## Sr9P5N in Cm
PBE0 results
remark: doubtful: the cell and its end members may not have kept one structure
energy of mixing from Sr3N2 and Sr3P2 in the C2/m structure: 45.73 meV/atom